Computed values

formula; case; functional; remark; result
surface reaction Ir(CH2CHCH2)2_ads → Ir(CH2CHCH2)_ads + CH2CHCH2_ads at the Al/Ir-terminated (110) surface of IrAl; -; optB88-vdW//rev-vdW-DF2; "this method puts whole depositions too far uphill; a bond is so stretched that an adsorbate may be little more than its pieces"; reaction energy (each species adsorbed separately) -0.39 eV
the reaction CH3C(CH)CHC(CH2)CH3* + O* → CH3C(CH)CHC(CH)CH3* + OH* on Ru(10-15); -; rev-vdW-DF2; not checked against measurements; reaction energy (each species adsorbed separately) 0.03 eV
reaction WO2(CH3)Cl* + H* → WO2Cl* + CH4* on the W(110) surface; -; RPBE//rev-vdW-DF2; this method puts whole depositions too far uphill; reaction energy (each species adsorbed separately) 0.11 eV
Ir(111) with 3.9 F/nm² on the terrace; etch step *IrF + *F → IrF2(g) (the Ir is an adatom, and takes F from the terrace), in-plane supercell area: 1.02 nm2; RPBE//r2SCAN+rVV10; not checked against measurements; reaction energy (to the adsorbed product in its lowest form found) 0.30 eV
amorphous Al3O3N network; reaction Al-N + H2O → Al-OH + H-N of one molecule with one Al-N bond, at one 1.88 Å bond picked for a low product, with the attacked Al bonded to 4 O and 1 N, and the leaving N to 4 Al at angles of 89°, 109° and 110° to the bond; rev-vdW-DF2 on r2SCAN+rVV10 geometries; "the same calculation in r2SCAN+rVV10 missed its lab check on reaction energies; a learned potential made the glass; other bonds change too; the search is unsure in glasses with a metal; the molecule splits at another bond first; the attacked bond doesn't fully break"; reaction energy (from the free gas and the empty glass, negative if favourable) -0.99 eV
amorphous InGaZnO4 network; reaction In-O + H2O → In-OH + H-O of one molecule with one In-O bond, lowest among the bonds of this kind examined; r2SCAN on r2SCAN+rVV10 geometries; "the same calculation in r2SCAN+rVV10 missed its lab check on reaction energies; a learned potential made the glass; the search is unsure in glasses with a metal; the attacked bond doesn't fully break"; reaction energy (from the free gas and the empty glass, negative if favourable) -0.51 eV
the reaction CH3N* → CH2N* + H* on Mo(110); -; optB88-vdW//rev-vdW-DF2; not checked against measurements; reaction energy (each species adsorbed separately) -0.12 eV
reaction AlCl* + H* → Al* + HCl* on Al-terminated θ-CuAl2(001); -; r2SCAN+rVV10//rev-vdW-DF2; this method puts whole depositions too far uphill; reaction energy (each species adsorbed separately) 1.24 eV
H2O* dissociation to OH* + H* on O/Rh(111) with 7.9 O atoms/nm²; periodic surface cell of 1.01 square nanometres; r2SCAN+rVV10//rev-vdW-DF2; "not checked against measurements; the layer rearranges into a higher form than its reference, and a lower one may exist; the search may have missed a lower arrangement of the layer; the slab's lower magnetic state isn't used"; reaction energy (each species adsorbed separately) 0.88 eV
amorphous TiO2 slab with a surface OH density of 4.1 nm⁻² bearing the O-Ru(CO)3(tmm·H)* species from addition of Ru(tmm)(CO)3 to O-H*; reaction Ru(CO)3(tmm·H)* + H2 → Ru(CO)2(tmm·H)(H2)* + CO, 1.46 nm² periodic slab model; optB88-vdW//r2SCAN+rVV10; "not checked against measurements; one patch of a glass that a learned potential made"; "reaction energy (from the separated reactants to the adsorbed products) 0.89 eV; reaction energy (from the separated reactants to the separated products) 1.11 eV; desorption energy of the gaseous product 0.22 eV"
a-Si3N4 surface bearing 4.3 NH2 groups and 4.3 NH groups per nm²; reaction N-H* + Si(nPr)(OMe)3 → N-Si(nPr)(OMe)2* + MeOH (Si(nPr)(OMe)3 = trimethoxy(propyl)silane), 1.16 nm² periodic slab model; HSE06-D3(BJ)//r2SCAN+rVV10; "not checked against measurements; its edge-sharing tetrahedra may be unusually reactive; one patch of a glass that a learned potential made; the slab has a lower form"; "reaction energy (from the separated reactants to the adsorbed products) -0.83 eV; reaction energy (from the separated reactants to the separated products) -0.33 eV; desorption energy of the gaseous product 0.50 eV"
*C2H5 → *CH3CH + *H on t-WSi2(112) (tetragonal phase, Si-terminated); -; RPBE//rev-vdW-DF2; "not checked against measurements; the surface itself rearranges"; reaction energy (each species adsorbed separately) 0.57 eV